r2SCAN meta-GGA predicts that Ru2B3 [P63/mmc] (remark: not checked against measurements) has a resistivity–mean free path product for transport along a, constant-λ approximation of 13.1 ×10⁻¹⁶ Ω m², a (ρ₀λ)_c, constant mean free path of 19.5 ×10⁻¹⁶ Ω m² and a directionally averaged resistivity–mean free path product, constant-λ approximation of 14.8 ×10⁻¹⁶ Ω m².
r2SCAN with spin–orbit coupling predicts that La$_{3}$HfBi$_{5}$ [P6$_{3}$/mcm] (r2SCAN structure) (remark: without dispersion, so weakly bound layers or chains may lie too far apart) has a resistivity–mean free path product for transport along a, constant-λ approximation of 94.6 ×10⁻¹⁶ Ω m², a (ρ₀λ)_c, constant mean free path of 18.8 ×10⁻¹⁶ Ω m² and a resistivity × mean free path (constant MFP, based on direction-averaged conductivity) of 40.3 ×10⁻¹⁶ Ω m².
RPBE gives LiPdIn$_{2}$ [Fm$\bar{3}$m] (remark: not checked against measurements) a product of bulk resistivity and electron mean free path, ρ₀λ, for constant mean free path of 11.7 ×10⁻¹⁶ Ω m².
HSE06 hybrid DFT predicts that L12 Al3Lu [Pm-3m] (r2SCAN structure) has a product of bulk resistivity and electron mean free path, ρ₀λ, for constant mean free path of 13.2 ×10⁻¹⁶ Ω m².
r2SCAN meta-GGA gives SrAg [Pnma] (r2SCAN structure, axes b < c < a) a resistivity–mean free path product for transport along a, constant-λ approximation of 20.4 ×10⁻¹⁶ Ω m², a b-axis ρ₀λ figure of merit in the constant-mean-free-path approximation of 17.7 ×10⁻¹⁶ Ω m², a (ρ₀λ)_c, constant mean free path of 31.7 ×10⁻¹⁶ Ω m² and a resistivity × mean free path (constant MFP, based on direction-averaged conductivity) of 21.9 ×10⁻¹⁶ Ω m².
r2SCAN meta-GGA predicts that Ta$_{3}$B$_{4}$ [Immm] (r2SCAN structure, axes a < b < c) has a resistivity–mean free path product for transport along a, constant-λ approximation of 8.86 ×10⁻¹⁶ Ω m², a b-axis ρ₀λ figure of merit in the constant-mean-free-path approximation of 11.0 ×10⁻¹⁶ Ω m², a (ρ₀λ)_c, constant mean free path of 12.7 ×10⁻¹⁶ Ω m² and a resistivity × mean free path (constant MFP, based on direction-averaged conductivity) of 10.6 ×10⁻¹⁶ Ω m².
r2SCAN with spin–orbit coupling predicts that Ta$_{5}$Ni$_{4}$P$_{4}$ [I4/m] (r2SCAN structure) has a resistivity–mean free path product for transport along a, constant-λ approximation of 27.1 ×10⁻¹⁶ Ω m², a (ρ₀λ)_c, constant mean free path of 23.6 ×10⁻¹⁶ Ω m² and a resistivity × mean free path (constant MFP, based on direction-averaged conductivity) of 25.8 ×10⁻¹⁶ Ω m².
TASK predicts that B19 MoIr [Pmma] (remark: not checked against measurements) has a resistivity–mean free path product for transport along a, constant-λ approximation of 6.44 ×10⁻¹⁶ Ω m², a b-axis ρ₀λ figure of merit in the constant-mean-free-path approximation of 6.04 ×10⁻¹⁶ Ω m², a (ρ₀λ)_c, constant mean free path of 8.22 ×10⁻¹⁶ Ω m² and a directionally averaged resistivity–mean free path product, constant-λ approximation of 6.78 ×10⁻¹⁶ Ω m².
DFT (PBEsol) gives BaAu$_{2}$ [P6/mmm] (r2SCAN structure) a resistivity–mean free path product for transport along a, constant-λ approximation of 19.9 ×10⁻¹⁶ Ω m², a (ρ₀λ)_c, constant mean free path of 36.7 ×10⁻¹⁶ Ω m² and a resistivity × mean free path (constant MFP, based on direction-averaged conductivity) of 23.5 ×10⁻¹⁶ Ω m².
LAK gives Al [Fm$\bar{3}$m] (r2SCAN structure) a product of bulk resistivity and electron mean free path, ρ₀λ, for constant mean free path of 5.43 ×10⁻¹⁶ Ω m².
LAK predicts that LuNiB$_{4}$ [Pbam] (r2SCAN structure, axes c < a < b) has a resistivity–mean free path product for transport along a, constant-λ approximation of 19.1 ×10⁻¹⁶ Ω m², a b-axis ρ₀λ figure of merit in the constant-mean-free-path approximation of 31.7 ×10⁻¹⁶ Ω m², a (ρ₀λ)_c, constant mean free path of 10.7 ×10⁻¹⁶ Ω m² and a resistivity × mean free path (constant MFP, based on direction-averaged conductivity) of 16.9 ×10⁻¹⁶ Ω m².
r2SCAN with spin–orbit coupling gives CuS2 [Pnnm] (remark: not checked against measurements) a resistivity–mean free path product for transport along a, constant-λ approximation of 9.60 ×10⁻¹⁶ Ω m², a b-axis ρ₀λ figure of merit in the constant-mean-free-path approximation of 15.0 ×10⁻¹⁶ Ω m², a (ρ₀λ)_c, constant mean free path of 13.4 ×10⁻¹⁶ Ω m² and a directionally averaged resistivity–mean free path product, constant-λ approximation of 12.2 ×10⁻¹⁶ Ω m².